First-principles data

With DFT-r2SCAN, we obtain for AuAlBr₄ in P4̄2c, tetragonal a magnetization M of 0.0 μ_B/atom. With r2SCAN+U, we obtain for LiNi2CrO4 in Cmmm a magnetization M of 0.0 μ_B/atom. With DFT-r2SCAN, we obtain for AuSbI₄ in C2/m, monoclinic a magnetization M of 0.0 μ_B/atom. Calculations on HgGa2Te4 in Pc with DFT-r2SCAN yield a magnetization M of 0.0 μ_B/atom. With r2SCAN+rVV10, we obtain for RbBF₄ in Cmcm, orthorhombic a magnetization M of 0.0 μ_B/atom. With r2SCAN+rVV10, we obtain for ThTiBr8 in Cm a magnetization M of 0.0 μ_B/atom. With DFT-r2SCAN, we obtain for MgPdSb in P6₃mc, hexagonal a magnetization M of 0.0 μ_B/atom. With vdW-DF3-opt2, we obtain for NaNb2Te4 in P3m1 a magnetization M of 0.0 μ_B/atom. Calculations on Pd₃Tl₇ in P6₃mc, hexagonal with DFT-r2SCAN yield a magnetization M of 0.0 μ_B/atom. With r2SCAN+rVV10, we obtain for Ag₅VS₄Cl₂ in Amm2, orthorhombic a magnetization M of 0.0 μ_B/atom. Calculations on CuS in R-3m with r2SCAN+rVV10 yield a magnetization M of 0.0 μ_B/atom. Calculations on brannerite-type ZnV₂O₆ with r2SCAN+rVV10 yield a magnetization M of 0.0 μ_B/atom. With DFT-r2SCAN, we obtain for CdZn(SeCN)₄ in P1, triclinic a magnetization M of 0.0 μ_B/atom. With r2SCAN+rVV10, we obtain for Li₂HgPb in P4/mmm, tetragonal a magnetization M of 0.0 μ_B/atom. Calculations on Ni₂MnGeO₆ in R3, rhombohedral with r2SCAN+U yield a magnetization M of 0.1 μ_B/atom. Calculations on TlCdBO₃ in P2₁3, cubic with DFT-HSE06 yield a magnetization M of 0.0 μ_B/atom. With r2SCAN+rVV10, we obtain for Li2HgSeI2 in Cmc21 a magnetization M of 0.0 μ_B/atom. Calculations on Hg₂HfF₆ in R3m, rhombohedral with DFT-r2SCAN yield a magnetization M of 0.0 μ_B/atom. Calculations on Hf₂Ru₃Sb₂ in R3m, rhombohedral with DFT-PBE yield a magnetization M of 0.0 μ_B/atom. With DFT-r2SCAN, we obtain for tetragonal Sr₂MgWO₆ a magnetization M of 0.0 μ_B/atom. Calculations on Na₂ZnI₄ in I4̄2m, tetragonal with r2SCAN+rVV10 yield a magnetization M of 0.0 μ_B/atom. Calculations on Ta₃Ga₂ in P4/mbm, tetragonal with r2SCAN+rVV10 yield a magnetization M of 0.0 μ_B/atom. Calculations on LiMg₄Au₅Ge₅ in I4̄, tetragonal with DFT-PBEsol yield a magnetization M of 0.0 μ_B/atom. With r2SCAN+rVV10, we obtain for SnBrCl in Pnma a magnetization M of 0.0 μ_B/atom. Calculations on SrNdBi₆ in Fm3̄m, cubic with r2SCAN+rVV10 (remark: 4f moments left out) yield a magnetization M of 0.0 μ_B/atom. With r2SCAN+rVV10, we obtain for Tl2NiSe2 in Pbam a magnetization M of 0.0 μ_B/atom. With DFT-r2SCAN, we obtain for CaAg4Sb2 in R-3m a magnetization M of 0.0 μ_B/atom. Calculations on Li3Be2I7 in Cmce with r2SCAN+rVV10 yield a magnetization M of 0.0 μ_B/atom. With DFT-r2SCAN, we obtain for KMgAsO₃ in P2₁3, cubic a magnetization M of 0.0 μ_B/atom. Calculations on Ga(NH2)F2 in C2/m with HSE06+D3 yield a magnetization M of 0.0 μ_B/atom. Calculations on CsTlCl₂ in Fm3̄m, cubic with r2SCAN+rVV10 yield a magnetization M of 0.0 μ_B/atom. Calculations on Li₂RhSi₂ in I4/mmm, tetragonal with DFT-r2SCAN yield a magnetization M of 0.0 μ_B/atom.